DFT results

Crystal; Symmetry; Case; Functional; Result
orthorhombic AuAg12In3; #47; uniaxial [010] strain of +1.6%, laterally clamped; r²SCAN; "nearest-neighbor distance averaged over all atoms 2.920 angstrom; shortest Ag–X distance (X in the first shell) 2.882 angstrom; distance from Ag to its farthest first-shell neighbor 3.050 angstrom"
Bi2SeTe2; -; isolated sheet, -2% in-plane uniaxial strain perpendicular to the shortest lattice vector; PBE; "nearest-neighbor distance averaged over all atoms 3.028 angstrom; z_max − z_min of the atomic positions 7.492 angstrom; shortest Bi–X distance (X in the first shell) 2.881 angstrom; distance from Bi to its farthest first-shell neighbor 3.275 angstrom; lateral strain ε_lat (in-plane) 0.601 %"
Ir4CoCu4Al7; Cmm2; -2.25% biaxial strain in the (100) plane, other dimensions held; LDA; "nearest-neighbor distance averaged over all atoms 2.470 angstrom; shortest Al–X distance (X in the first shell) 2.453 angstrom; distance from Al to its farthest first-shell neighbor 3.094 angstrom"
CdZnS2; P3m1; on the lattice of CdZnSe2; PBEsol; "nearest-neighbor distance averaged over all atoms 2.479 angstrom; average S-site bond length (4 nearest neighbors) 2.537 angstrom"